the gas-phase dissociation SnMeBr → SnMe + Br | ωB97M-V//ωB97X-D3(BJ) (remark: not checked against measurements) | dissociation energy at 0 K 3.36 eV
amorphous oxide with a metal composition of In:Ga:Zn = 1:1:2, Zn atom (bonded to 4 O; 3.17 Å from the defect) at interstitial H (charge -1; as H on metal; nearest metals Ga at 1.6 Å, Zn at 1.9 Å, Zn at 2.3 Å, In at 3.0 Å and Zn at 3.2 Å) | HSE06 on r²SCAN geometries (remark: such values missed their lab check; a learned potential made the glass; usually not the lowest form at this charge; includes a lasting rearrangement of the glass) | ⁶⁷Zn quadrupolar coupling constant C_Q 21.9 MHz
amorphous InGaZnO4, In atom (neighbours O at 2.15, 2.17, 2.27 and 2.37 Å; nearest metal Zn at 2.95 Å; 2.23 Å from the defect) with the most spin in its sphere at an O vacancy holding one H (charge 0; as H on metal; the missing O was bonded to 2 In, 1 Ga and 1 Zn; nearest metals Ga at 2.1 Å, In at 2.2 Å, Zn at 2.3 Å, In at 2.3 Å and Zn at 3.3 Å) | HSE06 on r²SCAN geometries (remark: not checked against measurements; a learned potential made the glass; the structure isn't a minimum in HSE06; it may ionize in a larger cell; this method's Ga and In couplings were 30 to 70% too small in two measured radicals; the isotropic part lacks core polarization; this form is never the stable one in HSE06) | ¹¹⁵In isotropic hyperfine coupling constant 7071 MHz | ¹¹⁵In hyperfine coupling tensor principal component (smallest in magnitude) 6989 MHz | principal ¹¹⁵In hyperfine coupling constant of intermediate magnitude 6991 MHz | principal hyperfine parameter Aii of ¹¹⁵In (largest in magnitude) 7232 MHz
single Rh atom on free-standing graphene with a double vacancy in its 555-777 reconstruction | rev-vdW-DF2 on r²SCAN+rVV10 geometries (remark: the same calculation in r2SCAN+rVV10 missed its lab check) | binding energy at the most stable site, relative to the free atom (positive = bound) 3.17 eV | saddle-point energy for permeation relative to the free atom 0.15 eV | energy change from an adatom on the pristine sheet to the most stable site -1.40 eV | transition-state energy of through-layer migration, adatom on the pristine layer as reference 1.92 eV